Computed values

Crystal; Space group; System; Functional; D(E) averaged from about 0.2 eV below to about 0.2 eV above E_F [states/eV per atom]
Sc4Rh2Ga; R-3m; -; hybrid DFT (HSE06); 0.402
TiRh3(0001) slab; P6_3/mmc; 10.8 Å slab; hybrid DFT (HSE06); 0.535